Calculated properties

## PtAu3 in C2/m
r2SCAN results
energy width ΔE of the hyperbolic window: 0.00 eV
mean imaginary dielectric constant ε₂ due to interband transitions at wavelengths of 800 to 2500 nm: 22